First-principles data

We ran PET-MAD-S 1.6 (machine-learned potential) on LaMg2 in No. 71 and found that its energy of formation is -0.11 eV per atom.